Computed values

Formula	System	Method	Remark	Result
δ-Ni2Si(100) (axes b < a < c), Ni-terminated: cyclo[C(CH2CH3)(SiCl2)CHCHCHCH]* → cyclo[C(CH2CH3)(SiCl)CHCHCHCH]* + Cl*	-	optB88-vdW//rev-vdW-DF2	not checked against measurements	ΔrE for separately adsorbed species 0.04 eV
scission of surface-bound RhCl(PF3) into surface-bound RhCl and PF3 on Rh(111) predosed with Cl to 6.0 atoms/nm²	cell cross-section 1.01 nm^2	r2SCAN+rVV10//rev-vdW-DF2	this method puts whole depositions too far uphill; the layer rearranges into a higher form than its reference, and a lower one may exist; an adsorbed state may be short-lived; the slab's lower magnetic state isn't used	ΔrE for separately adsorbed species -0.18 eV
the reaction SiH2OH* → SiHOH* + H* on Si-terminated hexagonal MoSi2(10-11)	-	RPBE//rev-vdW-DF2	not checked against measurements; the surface itself rearranges	ΔrE for separately adsorbed species -0.46 eV
bare ruthenium(0001)	reaction Hf(NO3)4 → HfN4O12* (with its ring open) at a full inhibitor layer of (dimethylamino)trimethylsilane (bound by SiMe3(NMe2) → SiC5H14N* + ½ H2; 1.9 per nm²), less one molecule per cell,, simulation cell cross-section 1.57 nm²	r2SCAN+rVV10	not checked against measurements; other bonds change too	E(adsorbed products) − E(separated reactants) -10.03 eV
reaction CH2C* → CH2* + C* on Ni/Si-terminated NiSi(010) (axes b < a < c)	-	RPBE//rev-vdW-DF2	not checked against measurements	ΔrE for separately adsorbed species 0.34 eV
reaction Ti(N(CH3)2)CpN* → TiCpN* + N(CH3)2* on N/Ti-terminated TiN(100)	-	RPBE//rev-vdW-DF2	this method puts whole depositions too far uphill	ΔrE for separately adsorbed species 0.89 eV
surface reaction CoCl2(ads) + SiH3(ads) → CoCl(ads) + SiH3Cl(ads) on Co/Si-terminated CoSi(100)	-	RPBE//rev-vdW-DF2	this method puts whole depositions too far uphill	ΔrE for separately adsorbed species 0.33 eV
the reaction CCHCHCHCHC* → CHCHCHCHC* + C* on Ir(111)	-	rev-vdW-DF2	not checked against measurements	ΔrE for separately adsorbed species 0.08 eV
decomposition of adsorbed SiHOH to adsorbed OH and adsorbed SiH on the W(110) surface	-	optB88-vdW//rev-vdW-DF2	not checked against measurements	ΔrE for separately adsorbed species -0.24 eV
the reaction CH2C(O)CHCCH* → CH2C(O)CHC* + CH* on Mo(110)	-	r2SCAN+rVV10//rev-vdW-DF2	not checked against measurements	ΔrE for separately adsorbed species -0.41 eV
the reaction Ni(tmeda)Cl* → NiCl* + tmeda* on Al/Ni-terminated NiAl(110)	tmeda: tetramethylethylenediamine	optB88-vdW//rev-vdW-DF2	this method puts whole depositions too far uphill	ΔrE for separately adsorbed species 0.24 eV
α-phase Al2O3(0001) surface after hydroxylation, with an areal density of bridging OH of 15.3 nm⁻²	reaction O-H* + Hf(NEtMe)4 → O-Hf(NEtMe)3* + HNEtMe (first ligand exchange), periodic surface cell, 1.37 nm²	RPBE//r2SCAN+rVV10	not checked against measurements; other bonds change too	reaction energy from separated reactants to separated products 0.23 eV
amorphous SiO2 with 4.1 OH/nm²	reaction O-[C5H13O2Si]* + HfCp(NMe2)3 → O-Hf(C5H5)(NMe2)2* + [C5H13O2Si]NMe2 (HfCp(NMe2)3 = (cyclopentadienyl)tris(dimethylamido)hafnium) at a full inhibitor layer of trimethoxy(propyl)silane (bound by Si(nPr)(OMe)3 + H* → SiC5H13O2* + CH4O; 2.8 per nm²), less one molecule per cell,, simulation cell cross-section 1.45 nm²	r2SCAN+rVV10	not checked against measurements; one patch of a glass that a learned potential made; the slab has a lower form	E(adsorbed products) − E(separated reactants) 0.70 eV
hydrogen-passivated Si(100)-2×1 surface with one hydrogen atom on each dimer atom	etch step (*Si)SiBr3 → *SiBr + SiBr2(g) (SiBr2 leaving; once the site has reacted with 2 HBr), supercell cross-section 1.18 nm²	HSE06-D3(BJ)//r2SCAN+rVV10 with a CCSD(T) cluster correction	not checked against measurements; may include the relief of strain in an etched pit	reaction energy (to the adsorbed products, before desorption) 1.26 eV
hydroxylated anatase-phase TiO2 (001), terminal OH site density 4.7 per nm²	reaction O-H* + TiCl4 → O-TiCl3* + HCl (first ligand exchange), periodic surface cell, 1.28 nm²	ωB97M-V//r2SCAN+rVV10	not checked against measurements; other bonds change too	reaction energy from separated reactants to separated products -0.31 eV; reaction energy ΔE, separated reactants → adsorbed products (before desorption) -0.66 eV; E_des of the gaseous product 0.36 eV
reaction Hf(NH3)CpCl2* → Hf(NH3)CpCl* + Cl* on Hf/N-terminated HfN(100)	-	r2SCAN+rVV10//rev-vdW-DF2	this method puts whole depositions too far uphill; the program warned about an electronic state	ΔrE for separately adsorbed species -0.07 eV
reaction Al(CH3CH(CH2)CH3)(CH2CHCH2)* → Al(CH3CH(CH2)CH3)* + CH2CHCH2* on Al/Co-terminated CoAl(110)	-	optB88-vdW//rev-vdW-DF2	this method puts whole depositions too far uphill	ΔrE for separately adsorbed species -0.22 eV
dissociation AlH(acac)* → AlH* + acac* on the Al/Rh-terminated RhAl(110) surface	acac: acetylacetonate	r2SCAN+rVV10//rev-vdW-DF2	this method puts whole depositions too far uphill	ΔrE for separately adsorbed species 1.61 eV
the reaction TiBr4* + AlCl2* → AlBrCl2* + TiBr3* on Al-terminated γ-TiAl(110)	-	r2SCAN+rVV10//rev-vdW-DF2	this method puts whole depositions too far uphill; the energy of spin polarization is rev-vdW-DF2's; the slab's lower magnetic state isn't used	ΔrE for separately adsorbed species 0.20 eV
dissociation of adsorbed Ti(CH3CH(CH3)O)3 into adsorbed Ti(CH3CH(CH3)O)2 and CH3CH(CH3)O on Al-terminated Al3Ti(110)	-	RPBE//rev-vdW-DF2	this method puts whole depositions too far uphill	ΔrE for separately adsorbed species 0.39 eV
H-covered Si(001)-2×1, strained by +1.5% in its plane	reaction C (second layer) + Si (top layer) → C (top layer) + Si (second layer) (direct exchange between the top two layers; the two bonded atoms swap places directly, with no adatom or vacancy to help), 2.44 nm² cell	r2SCAN+rVV10	not checked against measurements	E_rxn -0.57 eV
cyclo[CH(SiH2)CHCHCHCH](ads) → C5H5(ads) + SiH2(ads) over Si-terminated NiSi2 (111)	-	RPBE//rev-vdW-DF2	not checked against measurements	ΔrE for separately adsorbed species 0.22 eV
bare cobalt(0001)	reaction Ru(tmm)(CO)3 → Ru(tmm)(CO)2* + CO* (Ru(tmm)(CO)3 = tricarbonyl(trimethylenemethane)ruthenium), simulation cell cross-section 0.84 nm²	r2SCAN+rVV10	not checked against measurements	E(adsorbed products) − E(separated reactants) -3.20 eV
clean TiSi2(001) with the C54 structure	reaction Si(nPr)(OMe)3 → C6H15O3Si* + H* (by C-H scission; Si(nPr)(OMe)3 = trimethoxy(propyl)silane), simulation cell cross-section 1.57 nm²	RPBE//r2SCAN+rVV10	not checked against measurements; the slab has a lower form	E(adsorbed products) − E(separated reactants) 1.07 eV
bond scission of adsorbed CNHC that gives CNC* and H* on nickel (111)	-	rev-vdW-DF2	not checked against measurements	ΔrE for separately adsorbed species -0.17 eV
a-Si3N4 with an areal density of 4.3 per nm² for NH2 and 4.3 per nm² for NH	reaction N-H* + MoO2Cl2 → N-MoO2Cl* + HCl at a full inhibitor layer of benzenethiol (bound by PhSH + NH2* → C6H5S* + NH3; 3.4 per nm²), less one molecule per cell,, simulation cell cross-section 1.16 nm²	ωB97M-V//r2SCAN+rVV10	not checked against measurements; its edge-sharing tetrahedra may be unusually reactive; one patch of a glass that a learned potential made; other bonds change too; the slab has a lower form	E(adsorbed products) − E(separated reactants) -0.58 eV; reaction energy from the separated reactants to the separated products 0.09 eV
bare copper(111)	reaction MoO2Cl2 → MoO2Cl* + Cl* at a full inhibitor layer of acetylacetone (enol) (bound by Hacac → C5H7O2* + ½ H2; 2.7 per nm²), simulation cell cross-section 1.48 nm²	rev-vdW-DF2//r2SCAN+rVV10	not checked against measurements; the inhibitors move aside, over an unknown barrier	E(adsorbed products) − E(separated reactants) -1.33 eV
amorphous Ta2O5 with 4.7 OH per nm²	reaction O-H* + RuCpEt(CO)2 → O-Ru(C5H5)(CO)2* + C2H6 (RuCpEt(CO)2 = dicarbonyl(cyclopentadienyl)(ethyl)ruthenium), 1.27 nm² cell	optB88-vdW//r2SCAN+rVV10	not checked against measurements; one patch of a glass that a learned potential made; the slab has a lower form	E(adsorbed products) − E(separated reactants) -1.71 eV; reaction energy from the separated reactants to the separated products -1.40 eV; overall reaction energy, separated reactants to separated products (annealed surface) -1.52 eV; product desorption energy 0.32 eV
the reaction SiCl3F* → SiCl2F* + Cl* on Si-terminated TaSi2(10-12)	-	RPBE//rev-vdW-DF2	not checked against measurements	ΔrE for separately adsorbed species -0.54 eV
amorphous MoO3 with 4.1 OH per nm² (a model of molybdenum's native oxide)	reaction [C2H5O]* + MoCl5 → Cl* + [C2H5O]MoCl4 at a full inhibitor layer of ethanol (bound by EtOH + OH* → C2H5O* + H2O; 3.4 per nm²), 1.46 nm² cell	r2SCAN+rVV10	not checked against measurements; one patch of a glass that a learned potential made	reaction energy from the separated reactants to the separated products -0.24 eV
Si0.5Ge0.5(100)-(2×1), with one Cl on each dimer atom	etch step (*Si)2GeCl2 + Cl(g) → (*Si)GeCl3 + *Si• (Cl• breaking the Ge-Si back bond, from the Ge side; once the site has reacted with 1 Cl2), at a site where one Ge atom starts bonded to Cl at 2.14, Cl at 2.24, Si at 2.37, Si at 2.46 Å, 1.22 nm² cell	rev-vdW-DF2//r2SCAN+rVV10	not checked against measurements; includes the strain of a crowded layer; its electronic state is in doubt; one random arrangement of the alloy; without the halogen atom's spin-orbit coupling	E_rxn at the lowest-energy site found, separated reactants → product -2.11 eV
Hf2Si2O5N2 (amorphous)	reaction Hf-O + H2O → Hf-OH + H-O of one molecule with one Hf-O bond, at one 1.89 Å bond picked as typical, with the attacked Hf bonded to 3 O and 2 N, and the leaving O to 1 Si and 1 Hf at an angle of 157° to the bond	r2SCAN on r2SCAN+rVV10 geometries	the same calculation in r2SCAN+rVV10 missed its lab check on reaction energies; a learned potential made the glass; the search is unsure in glasses with a metal; the attacked bond doesn't fully break	energy change on reaction, starting from the free gas and the gas-free glass (negative when favoured) 0.58 eV